Simulation summary

intermetallic Sr₄Au₃Sn [Pmm2]; r2SCAN; interband contribution to ε2 at 3 eV 6.5; interband contribution to ε2 at 5 eV 4.6